DFT results

When P21/c La2Si2O7(001) on P42/mnm MgF2(101) is calculated with r2SCAN+rVV10, the interfacial work of separation is 1.20 J m-2, the shortest nearest-neighbor distance across the interface is 1.96 angstrom and the interfacial dipole energy is -0.29 eV.